Computed values

Task: estimate the LDA result for HfZrW2Mo2 in Imm2.
Answer: electronic DOS in a window of about ±0.2 eV centered on the Fermi energy 0.483 states/eV per atom

Q: What does r²SCAN+rVV10 give for PbSi4CGe4 in R3m?
A: The electronic DOS in a window of about ±0.2 eV centered on the Fermi energy is 0.217 states/eV per atom.

Q: What does rVV10 give for InB3N4 in P-6m2 (remark: doubtful)?
A: The electronic DOS in a window of about ±0.2 eV centered on the Fermi energy is 0.136 states/eV per atom.

Task: estimate the PW91 result for SnSiGe2 in R3m (+1% biaxial strain in the (10-10) plane, other dimensions held).
Answer: electronic DOS in a window of about ±0.2 eV centered on the Fermi energy 0.042 states/eV per atom

Task: estimate the GGA-PBE result for hafnium ditelluride in P-3m1.
Answer: electronic DOS in a window of about ±0.2 eV centered on the Fermi energy 0.299 states/eV per atom

Task: estimate the MS2 result for Ti3PtAl4 in Pm.
Answer: electronic DOS in a window of about ±0.2 eV centered on the Fermi energy 0.637 states/eV per atom

Q: What does r²SCAN give for BaSrRu2O6 in Imm2 (at 10 GPa)?
A: The electronic DOS in a window of about ±0.2 eV centered on the Fermi energy is 0.233 states/eV per atom, the spin polarization P close to the Fermi level is -90.57 % and the maximum site-projected spin moment is 1.399 μ_B.

Q: What does r²SCAN give for LuFeBC in P4mm?
A: The electronic DOS in a window of about ±0.2 eV centered on the Fermi energy is 0.465 states/eV per atom, the spin polarization P close to the Fermi level is -42.30 % and the maximum site-projected spin moment is 1.852 μ_B.